| formula | symmetry | case | theory | remark | result | measured |
|---|---|---|---|---|---|---|
| ScTi2InC | P4/mmm | - | optB88-vdW | - | lowest q = 0 optical phonon frequency ν_opt (minus sign if imaginary) 129.4 cm⁻¹ | - |
| GaAl2B2Sb5 | R3m, #160 | -0.5% uniaxial deformation along [0001] | r2SCAN0 | - | strain energy per atom 0.271 meV/atom; tension-positive uniaxial stress -0.745 GPa | - |
| TiTa2Mo3 | Cmm2, #35 | - | WC | - | average DOS within approximately ±0.2 eV of the Fermi level 1.023 states/eV per atom | - |
| B1 MgSe | - | +4.5% equibiaxial strain in (110) | M06-HF | - | calculated minimum direct band gap 7.293 eV | unstrained MgSe (zinc blende, F-43m): band gap = 4.05 eV (300 K) |
| low quartz (SiO2) | - | - | optB88-vdW | - | calculated band gap 5.9 eV | band gap = 9.0 eV (quartz, approximate) |
| ordered Ba0.75Sr0.25O2 | Immm, #71 | - | DFT-PBEsol | - | average ε∞ 3.610; polarization-averaged long-wavelength refractive index 1.900 | - |
| Be2Mg2SeTe3 | P-4m2 | - | vdW-DF3-opt1 | - | average volume per atom 26 Å3/atom | - |
| CaRuAl2 | P4/mmm, #123 | - | DFT-PBEsol | - | bulk resistivity × MFP, directional mean 18.09 10⁻¹⁶ Ω m²; product of resistivity and electron mean free path in the ab plane 16.25 10⁻¹⁶ Ω m²; ρλ along the c-axis 23.39 10⁻¹⁶ Ω m²; ν_VRH 0.212; speed of sound (longitudinal, polycrystalline) 6.272 km/s; polycrystalline shear wave velocity 3.792 km/s | - |
| B4AsP3 | P-43m | - | PET-OMat-S (machine-learned potential) | - | average volume per atom 12 Å3/atom | - |
| La3Ag | P4/mmm, #123 | - | r2SCAN+D4 | - | average volume per atom 31 Å3/atom | - |
| PtSnS | Pca21, #29 | - | DFT-PBEsol | doubtful | hole effective mass (harmonic mean over directions) 0.451 mₑ | - |
| GdIr2Si2 | I4/mmm | +2% biaxial strain in the (001) plane, other dimensions held | HSEsol | - | average DOS within approximately ±0.4 eV of the Fermi level 0.246 states/eV per atom; largest local magnetic moment (spin contribution) 7.137 Bohr magnetons; strain energy per atom 19.78 meV/atom; mean in-plane stress σ∥ (positive = tensile) 9.335 GPa | - |